Simulation summary

At the DFT-r2SCAN level, Ni₃Ir (space group No. 44) shows a perceptual lightness L* of 87, a CIELAB a* (+ red, − green) of 1, a b* value of 1 and a C* of 1.